Formula & System & Theory & Remark & Pd 3d5/2 core-level binding energy relative to E$_{F}$ (calibrated against one experimental peak) [eV] & Pd 3d5/2 binding energy shift relative to the substrate peak [eV] \\
\hline
uncovered (111) face of palladium & surface Pd atom (bonded to H and 9 Pd; level with the adsorbate-free surface's top heavy atom; one of 2 alike) beside reacted HCl (split into Cl (on Pd) and H (on Pd)), θ = 0.95 nm⁻² & RPBE ΔSCF on r²SCAN+rVV10 geometries & other products may be lower & 335.02 & -0.06 \\